DFT results

OsPd8 (I4/mmm, tetragonal) was studied in PET-OMat-S (machine-learned potential), where its elastic constant C44 equals 84.55 GPa, its Poisson's ratio (Hill average) equals 0.342, its longitudinal speed of sound in a polycrystal equals 4.488 km/s, its transverse speed of sound in a polycrystal equals 2.201 km/s and its elastic Debye temperature equals 297.5 K.
Within evGW0@r2SCAN, Cd5HgSTe5 (Pmm2) is found to have a calculated band gap of 1.2 eV.
Within GGA-PBEsol, MnAg3Se4 (I-42m, tetragonal) (spins antiparallel between neighbouring (110) planes) is found to have a volume of 24 Å³/atom.
Sc6S2Se2Te5 (C2/m, monoclinic) (pressurized to 1.5 GPa) was studied in HSE06+D3, where its volume equals 26 Å³/atom.
Within r2SCAN+rVV10, Se2S (P1, triclinic) (-3.6% isotropic strain within the (001) plane) is found to have a hole mass (harmonic mean over directions) of 0.737 m_e, an energy relative to the unstrained cell of 6.481 meV/atom and a mean in-plane stress, positive in tension of -1.001 GPa.
CsNiRhCl6 (P-31m, trigonal) (+4.5% shear deformation between [11-20] and [1-100]) was studied in BEEF-vdW, where its magnetic moment equals 0.2 μB/atom.
Ir3Pd5 (Cmmm, orthorhombic) was studied in r²SCAN, where its density equals 15.71 g/cm³, its mean distance to the nearest neighbour equals 2.706 Å, its lattice constant a equals 7.786 Å, its lattice constant b equals 7.790 Å, its lattice constant c equals 3.863 Å and its shortest distance from Pd to another atom equals 2.712 Å.
Within SCAN, BaHfAs2O8 (P-3m1) (on the lattice of BaHfP2O8) (remark: doubtful: a control may not isolate what it is meant to, or may not be quite as described) is found to have a calculated smallest direct gap of 5.092 eV.
La2NiSi3 (P-62m, hexagonal) was studied in GGA-PBEsol, where its formation energy equals -0.7 eV/atom.
La2Co2SiGeP2 (P21/m, monoclinic) (ferromagnetically ordered) was studied in r²SCAN (remark: doubtful), where its formation energy equals -0.9 eV/atom.
Within r²SCAN, Pb4S2SeTe (R-3m, rhombohedral) (R-3m-type order, 20% pairs of dissimilar atoms) is found to have a density of 7.799 g/cm³, a mean distance to the nearest neighbour of 3.055 Å, a lattice constant a of 4.360 Å and a lattice constant c of 85.33 Å.
Within PBEsol+DMFT, Mn4Co2SnSi (P-4m2) is found to have a largest lasting moment of a d shell in the paramagnet of 3.080 μB and a largest instantaneous moment of a d shell of 3.331 μB.
Within r²SCAN, TiNbMo3Al3 (Pmm2, orthorhombic) (+1.5% shear deformation between [100] and [001]) is found to have a mean distance to the nearest neighbour of 2.691 Å, a shortest distance from Mo to its first shell of neighbours of 2.654 Å and a longest distance from Mo to its first shell of neighbours of 3.382 Å.
Within MACE-MPA-0 (machine-learned potential), SrLi2O2 (I41/amd, tetragonal) (remark: without LO-TO splitting) is found to have a highest zone-center phonon of 732 cm-1.
Ir2Ga2Ge (P-3m1, trigonal) was studied in r²SCAN, where its density equals 12.43 g/cm³, its mean distance to the nearest neighbour equals 2.530 Å, its lattice constant a equals 4.047 Å, its lattice constant c equals 5.616 Å and its mean distance from the Ir site to its 11 nearest neighbours equals 2.734 Å.
Within SG4, UWN4 (P4/mmm, tetragonal) (remark: doubtful: the cell is unstable against strain in DFT) is found to have an elastic constant C11 of 449.0 GPa, an elastic constant C12 of 324.3 GPa, an elastic constant C13 of 163.1 GPa, an elastic constant C33 of 567.7 GPa and an elastic constant C44 of -123.7 GPa.
Fe5Pt4Ni4 (I4/m, tetragonal) (pressurized to 2 GPa) was studied in GGA-PBEsol, where its density of states within about 0.4 eV of the Fermi level equals 1.084 states/eV per atom, its spin polarisation near the Fermi level equals -40.36 % and its largest spin moment on one atom equals 2.741 μB.
Within r²SCAN, PbSi4C4Sn (Cm, monoclinic) (in the GeSi4C4Sn lattice) is found to have a density of states within about 0.2 eV of the Fermi level of 0.140 states/eV per atom.
Within GGA-PBEsol, Mn3ZnGe2 (P6/mmm) is found to have a density of 7.202 g/cm³, a mean distance to the nearest neighbour of 2.461 Å, a lattice constant a of 5.033 Å, a lattice constant c of 3.946 Å and a mean distance from the Zn site to its 6 nearest neighbours of 2.517 Å.
Within GGA-PBEsol, W2MoCrN4 (P-6, hexagonal) is found to have a density of states within about 0.4 eV of the Fermi level of 0.516 states/eV per atom, a spin polarisation near the Fermi level of 2.26 %, a largest spin moment on one atom of 0.167 μB and an energy relative to the P-6m2 order of -7.162 meV/atom.
Within M06-HF, Mg2Pb3Se3S2 (Imm2, orthorhombic) (uniaxial strain ε = +1.5% along [100]) is found to have a calculated band gap of 5.8 eV.
Within r²SCAN, Al4N2PAs (R3m) is found to have a calculated band gap of 0.0 eV.
Within optPBE-vdW, La3YSc2O6 (C2/m, monoclinic) (uniaxial strain ε = -1% along [001]) is found to have a density of states within about 0.4 eV of the Fermi level of 0.354 states/eV per atom.
AlGaN2 (P3m1, trigonal) (uniaxial strain ε = -1.2% along [0001]) was studied in HSE06@PBE, where its calculated smallest direct gap equals 4.319 eV.